First-principles data

| compound | symmetry | system | theory | remark | result |
|---|---|---|---|---|---|
| NaCl-type GdP (001) surface | - | 11.3 Å slab | r²SCAN | - | DOS within ~0.2 eV of E_F 0.048 states/eV per atom; maximum local spin moment 6.795 μ_B |
| CaLa2Pd | Pnma | (100) surface, 11.1 Å film | HSE | - | computed electronic band gap 0.00 eV |
| VPt4Pd2 | C2/m | - | rev-vdW-DF2 | - | DOS within ~0.2 eV of E_F 1.005 states/eV per atom |
| NiAuSnSb | P3m1 | - | GGA-PBEsol | - | V/N 19.5 Å³/atom |
| orthorhombic WSnS₃Se (110) surface | Imm2, No. 44 | 15.3 Å slab | r²SCAN | - | mean nearest-neighbour (NN) spacing 2.420 Å; separation of the film's two opposite outermost atomic planes 13.35 Å; shortest interatomic distance d_min 2.256 Å |
| NaHgF3 | R3c | neutral Na-on-Hg antisite, 40-atom cell | r²SCAN | - | net magnetic moment of the simulation cell (spin only) 1 μ_B; maximum local spin moment 0.077 μ_B |
| orthorhombic Mn₂Pt₆Ni | Fmmm, No. 69 | - | HSE | not the ground state | computed electronic band gap 0.00 eV |
| trigonal Ta₂MoSe₄Te₂ | P3m1, No. 156 | Sb atom occupying a Te lattice site (site 2 of 2), 1 in every 8 substituted | MS-PBEl | doubtful: it includes the strain energy of another functional's geometry | energy of substitution 1.17 eV |
| alpha′-CoFe | - | Au atom occupying a Fe lattice site, 1 in every 16 substituted | GGA-PBEsol | - | DOS within ~0.4 eV of E_F 0.781 states/eV per atom; spin polarisation near the Fermi level -59.63 %; net magnetic moment of the simulation cell (spin only) 68.76 μ_B; maximum local spin moment 2.776 μ_B |
| tetragonal USAs | P4/nmm, No. 129 | neutral As self-interstitial, calculated in a cell of 24 atoms | HSE | - | net magnetic moment of the simulation cell (spin only) 16.79 μ_B; maximum local spin moment 2.239 μ_B |
| InBi2Te4 | R-3m | neutral Te vacancy (3-fold site), 28-atom cell | rVV10 | - | DOS within ~0.4 eV of E_F 0.372 states/eV per atom |
| orthorhombic ordered Hf₀.₅Zr₀.₅Zn₂ (100) surface | Immm, No. 71 | 6.4 Å slab | r2SCAN+SOC | - | γ_surf 1.84 J/m2 |
| Ca2FeMoO6 | P21/c | (010) surface, 8.3 Å film | GGA-PBEsol | - | DOS within ~0.2 eV of E_F 0.267 states/eV per atom; spin polarisation near the Fermi level -94.30 %; maximum local spin moment 3.313 μ_B |
| tetragonal Sc₄AgZn (101) surface | P4/mmm, No. 123 | 9.4 Å slab | r2SCAN+SOC | - | work function φ 3.09 eV |
| monoclinic SrAl₂TiO₆ (010) surface | C2/c, No. 15 | 11.0 Å slab | r²SCAN | - | E_vac − E_VBM 6.76 eV |
| monoclinic SrCuTaS₄ | P2₁/m, No. 11 | Pd atom occupying a Cu lattice site, 1 in every 4 substituted | BLYP | doubtful | computed maximum bandgap in the neighbourhood of the Fermi energy 1.593 eV |